Task: estimate the DFT-PBEsol result for a phosphorus substitutional on nitrogen in V3AsN in Cmcm (1 in 6).
Answer: density of states within about 0.4 eV of the Fermi level 0.893 states/eV per atom

Task: estimate the hybrid DFT (HSE06) result for a hydrogen substitutional on fluorine (site 1 of 3) in monoclinic Na3ScF6 (1 in 24).
Answer: calculated widest gap near the Fermi level 6.484 eV and calculated gap between filled and empty levels 6.484 eV

Q: What does hybrid DFT (HSE06) give for a BaMgGe(110) slab in P213 (10.2 Å film)?
A: The calculated band gap is 0.58 eV.

Q: What does HSE12 give for an AlCu(010) slab in P21/m (10.0 Å film)?
A: The calculated band gap is 0.00 eV.
When bulk AlCu (C2/m) is measured, the band gap is 0 eV (metallic, no gap).

Q: What does hybrid DFT (HSE06) give for a neutral vacant yttrium site in Y2Rh3Si in R-3m (24-atom cell)?
A: The density of states within about 0.4 eV of the Fermi level is 0.390 states/eV per atom.

Task: estimate the SevenNet-0 (machine-learned potential) result for a neutral silver-on-strontium antisite in BaSrAgSb in F-43m (32-atom cell, from the pure elements).
Answer: defect formation energy 1.88 eV

Task: estimate the DFT (r2SCAN) result for the (11-20) surface of Mn2Fe4Co in R3m (4.9 Å film).
Answer: surface energy 2.11 J/m²

Task: estimate the DFT (r2SCAN) result for Sc5As4Se in Immm.
Answer: lattice constant a 3.871 Å, lattice constant b 5.464 Å, lattice constant c 19.37 Å, density 4.892 g/cm³, mean distance to the nearest neighbour 2.707 Å and shortest distance between two atoms 2.676 Å

Task: estimate the N12 result for a Ca4Zn3In(100) slab in I4/mmm (10.4 Å film) (remark: doubtful: it includes the strain energy of another functional's geometry).
Answer: surface energy 0.75 J/m²

Q: What does SevenNet-l3i5 (machine-learned potential) give for a BaInAlTe4(101) slab in P4/nbm (8.1 Å film)?
A: The surface energy is 0.35 J/m².

Task: estimate the DFT-PBEsol result for a SrZnIn2Sn(100) slab in I4mm (7.1 Å film).
Answer: surface energy 0.61 J/m²

Task: estimate the DFT-PBEsol result for an iron substitutional on chromium in full-Heusler CrCo2Ga (1 in 8).
Answer: lattice constant a 5.642 Å, mean distance from the doped site to its 8 nearest neighbours 2.441 Å and change in volume per atom -0.047 %